## single Pt atom adsorbed on Cu(100) at a biaxial strain of −3%
transition-state theory on PBEsol with r2SCAN+rVV10's prefactor results
remark: not checked against measurements; the prefactor is assumed, and may be tenfold off
exchange rate per path with a surface atom at 25 °C: 1.1e-05 s⁻¹
exchange rate per path with a surface atom at 100 °C: 0.035 s⁻¹
exchange rate per path with a surface atom at 250 °C: 320 s⁻¹
exchange rate per path with a surface atom at 400 °C: 52000 s⁻¹